First-principles data

β-Si3N4(0001) with 6.0 OH and 6.0 NH per nm², (benzene)(1,3-cyclohexadiene)ruthenium adsorbed, 1.50 nm² cell / r2SCAN+rVV10 (remark: the slab has a lower form) / shortest distance from the molecule's Ru to the surface's H 2.64 Å / net charge of the adsorbed molecule by Bader charge analysis 0.07 e
OH/H-terminated Si(100)-(2×1) (one of each per dimer, all OH on the same side of the dimer row), bis(cyclopentadienyl)ruthenium adsorbed, surface cell area 1.18 nm² / r2SCAN+rVV10 / shortest distance from the molecule's Ru to the surface's H 2.55 Å